Computed values

## LiBaBi in P$\bar{6}$2m, +2% uniaxial strain along [0001], other dimensions held
PBE results
mean distance to the nearest neighbour: 3.361 Å
shortest distance from Bi to its first shell of neighbours: 3.268 Å
longest distance from Bi to its first shell of neighbours: 3.604 Å

## SrSn$_{2}$Si$_{2}$ in P$\bar{3}$m1
PET-OMat-S (machine-learned potential) results
lowest optical phonon at the zone centre (negative if imaginary): 77.36 cm⁻¹